Relaxed structures from a DFT study of the aqueous cleavage of the Hf-N bond of HfF3-NH2 (a cluster model of the oxidised surface of a nitride of Hf) by H3PO4; 3 further explicit waters

They can include metastable forms and fragments. Learned potentials proposed many of the starting structures.

The reactants' complex (3 F, 11 H, 1 Hf, 1 N, 7 O and 1 P atoms, singlet), relaxed in B3LYP-D4 in a continuum of water:
24
pbc="F F F"
F -0.315 2.785 -0.535
Hf -0.189 0.989 -1.399
F -1.794 0.289 -2.347
F 1.462 0.676 -2.461
N -0.438 2.46 -3.197
O 0.222 -3.45 2.598
P 0.337 -1.888 2.261
O -1.066 -1.405 2.065
O 1.018 -1.221 3.551
O 1.32 -1.656 1.14
O 0.028 -1.275 -1.159
O -1.524 0.58 0.406
O 1.395 0.875 0.274
H -1.325 2.971 -3.156
H 0.306 3.163 -3.224
H 1.076 -3.895 2.739
H -0.419 1.973 -4.098
H 0.463 -1.24 4.35
H 0.525 -1.57 -0.345
H -0.81 -1.764 -1.157
H -1.631 1.353 0.982
H -1.343 -0.199 1.02
H 1.209 1.479 1.011
H 1.493 -0.03 0.683

The products' complex (3 F, 11 H, 1 Hf, 1 N, 7 O and 1 P atoms, singlet), relaxed in B3LYP-D4 in a continuum of water:
24
pbc="F F F"
F 0.691 3.198 1.003
Hf 0.145 1.318 1.273
F -1.798 1.737 0.989
F -0.001 1.337 3.257
N -3.141 -0.181 -0.604
O -0.473 0.065 -2.929
P 0.287 -0.53 -1.635
O 0.454 0.678 -0.656
O -0.71 -1.509 -1.037
O 1.629 -1.078 -2.037
O 2.214 0.652 1.606
O -0.493 -0.839 1.502
O 3.512 -0.669 -0.188
H -3.841 -0.734 -0.1
H -2.814 0.6 -0.006
H 0.08 0.648 -3.475
H -2.307 -0.776 -0.838
H 3.8 -1.536 0.138
H 2.75 0.115 0.921
H 2.614 0.532 2.48
H -0.647 -1.276 0.61
H -1.228 -1.081 2.088
H -3.559 0.191 -1.463
H 2.837 -0.862 -0.899

An intermediate (3 F, 11 H, 1 Hf, 1 N, 7 O and 1 P atoms, singlet), relaxed in B3LYP-D4 in a continuum of water:
24
pbc="F F F"
F 2.311 -2.426 0.254
Hf 1.74 -0.536 0.091
F 2.002 -0.435 -1.889
F 3.503 0.256 0.53
N 1.044 1.701 -0.17
O -0.287 -0.96 -0.06
P -1.764 -0.629 -0.286
O -1.879 0.485 -1.391
O -2.319 -1.986 -0.921
O -2.534 -0.211 0.919
O -1.069 0 3.166
O -0.216 0.208 -3.367
O 1.307 -0.253 2.219
H 0.646 2.09 0.69
H 1.815 2.32 -0.439
H 0.368 -0.171 2.618
H 0.324 1.801 -0.893
H -3.28 -1.995 -1.071
H -1.666 -0.09 2.376
H -1.309 -0.73 3.757
H 0.64 -0.001 -2.936
H -0.065 1.034 -3.852
H -1.25 0.386 -2.185
H 1.939 0.141 2.84

An intermediate (3 F, 11 H, 1 Hf, 1 N, 7 O and 1 P atoms, singlet), relaxed in B3LYP-D4 in a continuum of water:
24
pbc="F F F"
F 0.924 -1.017 -1.764
Hf -0.49 0.14 -0.979
F -1.428 1.71 -1.757
F -1.621 -1.303 -0.157
N -1.586 -0.738 -2.838
O -0.884 1.19 0.902
P 0.187 0.759 1.92
O 1.139 1.77 2.427
O 0.913 -0.367 0.983
O -0.471 -0.023 3.109
O -2.267 -1.75 2.409
O 3.296 0.364 0.141
O 1.253 1.572 -1.249
H -2.592 -0.545 -2.82
H -1.228 -0.339 -3.711
H -3.171 -1.454 2.599
H -1.478 -1.754 -2.91
H 1.887 -0.209 0.798
H -1.202 -0.692 2.866
H -2.165 -1.671 1.434
H 3.873 0.858 0.746
H 3.872 -0.275 -0.31
H 1.128 2.498 -0.985
H 2.109 1.275 -0.854

An intermediate (3 F, 11 H, 1 Hf, 1 N, 7 O and 1 P atoms, singlet), relaxed in B3LYP-D4 in a continuum of water:
24
pbc="F F F"
F 0.34 2.191 -2.502
Hf -0.136 0.677 -1.29
F -0.352 1.947 0.27
F 0.398 -0.693 -2.631
N 2.14 0.868 -0.842
O -1.749 -0.599 -0.526
P -1.087 -1.578 0.462
O -1.138 -3.028 0.181
O 0.392 -0.934 0.313
O -1.566 -1.297 1.931
O 2.478 -1.89 1.396
O -1.514 1.212 2.582
O -2.063 1.27 -2.303
H 2.334 1.05 0.147
H 2.56 1.637 -1.373
H 2.739 -2.736 0.995
H 2.663 0.021 -1.087
H 1.225 -1.346 0.759
H -1.578 -0.316 2.208
H 2.33 -2.094 2.335
H -1.113 1.599 1.771
H -2.402 1.598 2.638
H -2.073 1.768 -3.136
H -2.829 0.673 -2.297
